Simulation summary

crystal	space group	case	functional	remark	result
Al1 O3 Pb1	P-31m	-	HSE06 hybrid DFT	-	calculated band gap 1.2 eV
Au1 Pt4	I4/m	-	MACE-MPA-0 (machine-learned potential)	without LO-TO splitting	highest optical phonon frequency at Γ 147 cm⁻¹
NaTlCdTe2	C2/m	-	r2SCAN meta-GGA	-	hole effective mass m_h* harmonically averaged over directions 0.514 m₀; Voigt–Reuss–Hill shear modulus 9.59 GPa; Hill Young's modulus E_H 24.93 GPa; ν (Hill average) 0.300; polycrystalline longitudinal sound velocity 2.405 km s⁻¹
ordered In0.25Al0.75P	P-43m	-	BEEF-vdW	-	cell volume per atom 22 A^3/atom
ordered In1.5Al0.5S3	Cm	[100]–[010] shear strain: +1.2%	TASK	doubtful: the cells may differ in a second way, such as a distortion that only some of them made, so their differences needn't come from the stated change	calculated E_g^dir 1.735 eV
ordered Mg0.25Zn0.25Hg0.5S	I-42m	-	r2SCAN meta-GGA	-	formation energy -0.8 eV atom⁻¹
Lu1 O1 P1 Zn1	R-3m	-	MACE-MPA-0+D3(BJ) (machine-learned potential)	-	lowest zone-centre optic mode frequency (negative when imaginary) 76.64 cm⁻¹
ε-TiO	-	+1.5% isotropic strain within the (0001) plane	DFT (PBEsol)	-	lowest zone-centre optic mode frequency (negative when imaginary) 250.5 cm⁻¹